First-principles data

When MoWTaHf in Pm, #6 is calculated with PET-OMat-S (machine-learned potential), the shear modulus (Hill average) is 54.93 GPa, the Young's modulus (Hill average) is 150.2 GPa, the Poisson's ratio (Hill average) is 0.368, the longitudinal speed of sound in a polycrystal is 4.186 km/s, the transverse speed of sound in a polycrystal is 1.915 km/s and the elastic Debye temperature is 246.5 K.
When digallium trisulfide in Imm2, #44 is calculated with DFT (PBEsol), the shear modulus (Hill average) is 24.01 GPa, the Young's modulus (Hill average) is 58.78 GPa, the Poisson's ratio (Hill average) is 0.224, the longitudinal speed of sound in a polycrystal is 4.274 km/s and the transverse speed of sound in a polycrystal is 2.549 km/s.
We ran DFT (PBEsol) on In2GaAlSb3P in Cm and found that its shear modulus (Hill average) is 26.85 GPa, its Young's modulus (Hill average) is 68.71 GPa, its highest zone-centre vibration of the computed cell is 322.8 cm⁻¹, its Poisson's ratio (Hill average) is 0.279, its Vickers hardness (empirical estimate) is 4.054 GPa and its longitudinal speed of sound in a polycrystal is 4.136 km/s.
We ran MACE-MPA-0 (machine-learned potential) on MgLaRhSi2 in I-4m2 and found that its shear modulus (Hill average) is 55.05 GPa, its Young's modulus (Hill average) is 140.5 GPa, its elastic constant C11 is 149.4 GPa, its elastic constant C12 is 73.01 GPa, its elastic constant C13 is 81.12 GPa and its elastic constant C33 is 179.2 GPa.
When SnCa6O8 in Fm-3m, #225 is calculated with rigid-ion Morse (force field), the shear modulus (Hill average) is 60.49 GPa, the Young's modulus (Hill average) is 152.0 GPa, the elastic constant C11 is 208.8 GPa, the elastic constant C12 is 51.61 GPa, the elastic constant C44 is 50.73 GPa and the Poisson's ratio (Hill average) is 0.256.
When MgGeAs2 in I-42d is calculated with DFT (PBEsol), the shear modulus (Hill average) is 24.84 GPa, the Young's modulus (Hill average) is 65.09 GPa, the elastic constant C11 is 85.75 GPa, the elastic constant C12 is 43.82 GPa, the elastic constant C13 is 47.70 GPa and the elastic constant C33 is 67.43 GPa.
We ran EAM (force field) on CuMoCo in P4/nmm, #129 and found that its shear modulus (Hill average) is 58.70 GPa, its Young's modulus (Hill average) is 155.8 GPa, its elastic constant C11 is 202.0 GPa, its elastic constant C12 is 133.3 GPa, its elastic constant C13 is 127.6 GPa and its elastic constant C33 is 176.4 GPa.
We ran DFT (PBEsol) on cotunnite-type plumbous bromide in Pnma, #62 (pressure: 2 GPa) and found that its shear modulus (Hill average) is 11.52 GPa, its Young's modulus (Hill average) is 31.40 GPa, its Poisson's ratio (Hill average) is 0.363, its longitudinal speed of sound in a polycrystal is 2.708 km/s and its transverse speed of sound in a polycrystal is 1.257 km/s.